With rev-vdW-DF2, we obtain for the transition state of fluorine in-diffusion at the (110) surface of molybdenum (the most weakly bound atom of an adsorbed layer of 5.3 F atoms/nm² (3 per cell), with the others left on the surface, between its most stable site on the surface and that 2.15 to 4.3 Å deep) (remark: the saddle leads to a state with another adatom moved) a maximum displacement of a substrate atom due to all F atoms in the supercell of 0.53 angstrom and a lattice distortion energy of the host per cell, induced by all F atoms together of 3.19 eV.
With rev-vdW-DF2, we obtain for the transition state for diffusion of H into the Al-terminated θ-CuAl2(001) surface (the most weakly bound atom of an adsorbed layer of 9.6 H atoms/nm² (7 per cell), with the others left on the surface, between its most stable site on the surface and that up to 2.15 Å deep) (remark: the saddle leads to a state with another adatom moved) a maximum displacement of a substrate atom due to all H atoms in the supercell of 0.56 angstrom and a lattice distortion energy of the host per cell, induced by all H atoms together of 1.09 eV.
With rev-vdW-DF2, we obtain for interstitial S in the Rh(111) subsurface (energetically most favourable site up to 2.15 Å into the slab, at 1.8 S atoms per square nanometre) (remark: a host atom moved far off its site) a maximum atomic displacement d_max in the host of 1.45 angstrom and a lattice distortion energy of the host of 2.67 eV.
Calculations on Al-terminated Al3Ta(110) with O at the transition state for inward diffusion (between the most favorable site in the first 2.15 Å below the surface and the most favorable one 2.15–4.3 Å down, 1.4 O atoms/nm²) with rev-vdW-DF2 yield a maximum atomic displacement d_max in the host of 0.67 angstrom and a lattice distortion energy of the host of 1.12 eV.
With rev-vdW-DF2, we obtain for an interstitial Cl atom beneath the RuAl(100) surface with Al termination (Cl coverage of 1.4 atoms/nm², most favorable site 2.15 to 4.3 Å beneath the surface) a maximum atomic displacement d_max in the host of 0.75 angstrom and a lattice distortion energy of the host of 3.78 eV.
With rev-vdW-DF2, we obtain for subsurface interstitial Cl under the Cu(111) surface (2.0 Cl atoms/nm², most stable site 2.15 to 4.3 Å deep) (remark: a whole plane shifted sideways, so it may depend on the slab's size; metastable, as a structure with a displaced host atom lies lower) a maximum atomic displacement d_max in the host of 1.43 angstrom and a lattice distortion energy of the host of 3.67 eV.
With rev-vdW-DF2, we obtain for the transition state of silicon in-diffusion at the Al–Ni-terminated NiAl(110) surface (1.4 Si atoms/nm², between its most stable site on the surface and that 2.15 to 4.3 Å deep) a maximum atomic displacement d_max in the host of 0.97 angstrom and a lattice distortion energy of the host of 4.27 eV.
With rev-vdW-DF2, we obtain for the transition state of boron in-diffusion at the (0001) surface of ruthenium (between the most favorable site in the first 2.15 Å below the surface and the most favorable one 2.15–4.3 Å down, 1.7 B atoms/nm²) a maximum atomic displacement d_max in the host of 0.30 angstrom and a lattice distortion energy of the host of 2.25 eV.
Calculations on atomic P on the Ni-terminated δ-Ni2Si(100) surface (axes b < a < c, 1.9 P atoms/nm², most stable site) with rev-vdW-DF2 yield a maximum atomic displacement d_max in the host of 0.80 angstrom and a lattice distortion energy of the host of 0.86 eV.
Calculations on the transition state for diffusion of H into the Si-terminated C54-TiSi2(111) surface (axes a < b < c, 1.5 H atoms/nm², between its most stable site up to 2.15 Å deep and that 2.15 to 4.3 Å deep) with rev-vdW-DF2 (remark: the clean surface is partly reconstructed) yield a maximum atomic displacement d_max in the host of 0.25 angstrom and a lattice distortion energy of the host of 0.27 eV.
With rev-vdW-DF2, we obtain for interstitially dissolved S in the subsurface region of IrAl(110) terminated by Al and Ir (S coverage of 2.0 atoms/nm², most favorable site 2.15 to 4.3 Å beneath the surface) (remark: a whole plane shifted sideways, so it may depend on the slab's size) a maximum atomic displacement d_max in the host of 0.69 angstrom and a lattice distortion energy of the host of 4.45 eV.
With rev-vdW-DF2, we obtain for an interstitial O atom beneath the CoSi2(111) surface with Si termination (O coverage 10.1 atoms/nm² (5 per cell), most weakly bound atom at its most stable subsurface site within 2.58 Å of the surface, the rest staying adsorbed) (remark: the layer reconstructs the surface, and other reconstructions may be lower; metastable, as a structure with a displaced host atom lies over 1 eV lower) a maximum displacement of a substrate atom due to all O atoms in the supercell of 2.08 angstrom and a lattice distortion energy of the host per cell, induced by all O atoms together of 4.84 eV.
With rev-vdW-DF2, we obtain for Si-terminated IrSi(011) with O at the transition state for inward diffusion (axes b < a < c, the most weakly bound atom of an adsorbed layer of 5.1 O atoms/nm² (4 per cell), with the others left on the surface, between its most stable site up to 2.15 Å deep and that 2.15 to 4.3 Å deep) (remark: the layer reconstructs the surface, and other reconstructions may be lower; a whole plane shifted sideways, so it may depend on the slab's size; the saddle leads to a state with a displaced host atom; the saddle leads to a state with another adatom moved) a maximum displacement of a substrate atom due to all O atoms in the supercell of 1.65 angstrom.
With rev-vdW-DF2, we obtain for interstitial H in the Ir(111) subsurface (H coverage 15.5 atoms/nm² (9 per cell), most weakly bound atom at its most stable subsurface site within 2.15 Å of the surface, the rest staying adsorbed) a maximum displacement of a substrate atom due to all H atoms in the supercell of 0.22 angstrom and a lattice distortion energy of the host per cell, induced by all H atoms together of 0.61 eV.
With rev-vdW-DF2, we obtain for an interstitial O atom beneath the PtSi(011) surface with Si termination (axes b < a < c, the most weakly bound atom of an adsorbed layer of 10.1 O atoms/nm² (8 per cell), with the others left on the surface, most stable site up to 2.37 Å deep) (remark: a host atom moved far off its site; metastable, as a structure with a displaced host atom lies over 1 eV lower) a maximum displacement of a substrate atom due to all O atoms in the supercell of 1.28 angstrom and a lattice distortion energy of the host per cell, induced by all O atoms together of 4.71 eV.
Calculations on atomic phosphorus adsorbed on the Ni–Si-terminated (010) surface of NiSi (axes b < a < c, 1.7 P atoms/nm², most stable site) with rev-vdW-DF2 yield a maximum atomic displacement d_max in the host of 0.17 angstrom and a lattice distortion energy of the host of 0.13 eV.
With rev-vdW-DF2, we obtain for the transition state for diffusion of O into the ferromagnetic Co(0001) surface (2.1 O atoms/nm², between its most stable site up to 2.15 Å deep and that 2.15 to 4.3 Å deep) a maximum atomic displacement d_max in the host of 0.30 angstrom and a lattice distortion energy of the host of 1.64 eV.